Calculated properties

Compound & Symmetry & Method & Remark & Relative energy vs. the P$\bar{4}$m2 polymorph [meV atom⁻¹] \\
\hline
ordered CdS$_{0.5}$Se$_{0.5}$ & P3m1 & HSE06 hybrid DFT & doubtful: it includes the strain energy of another functional's geometry & 0.66 \\
GaAlN2 & P3m1 & DFT-LDA & doubtful: it includes the strain energy of another functional's geometry & -7.50 \\
chalcopyrite In$_{0.5}$Ga$_{0.5}$P & I$\bar{4}$2d & MS2 & doubtful: it includes the strain energy of another functional's geometry & -14.35 \\
BeZnTe2 & Pmc21 & PBE0 & doubtful: it includes the strain energy of another functional's geometry & -1.55 \\
ordered Ga$_{0.5}$Al$_{0.5}$P & R3m & MS2 & - & -0.30 \\